formula & system & functional & remark & electric quadrupole coupling constant C_Q of the O-17 nucleus [MHz] & asymmetry η_Q of the quadrupole coupling tensor \\
\hline
amorphous phase of InGaZnO₄ (3 K/ps quench) & O atom (bonded to 3 In and 1 Zn; 3.21 Å from the defect) at interstitial H (charge +1; as a hydroxyl; nearest metals In at 2.5 Å, In at 2.7 Å, In at 2.7 Å, Zn at 2.7 Å and Ga at 2.7 Å) & DFT (r2SCAN) & such values missed their lab check; a learned potential made the glass & -2.30 & 0.65 \\